Calculated properties

Q: What does DFT-r2SCAN give for a Si vacancy with added 3 H near the interface of SiO2 on Si(001) (model 3) (located in Si, interface 1 at a distance of 3.4 Å) (remark: one site in one model; a nearby site is lower; a lower state of another sort isn't counted; includes a wider rearrangement of the stack; not checked against measurements)?
A: The binding energy (positive if bound) relative to 3 separate atoms of interstitial H 8.3 Å into the Si (Fermi level at the VBM of Si) is 5.15 eV and the binding energy (positive if bound) relative to 3 separate atoms of interstitial H 8.3 Å into the Si (Fermi level at mid-gap of Si) is 6.29 eV.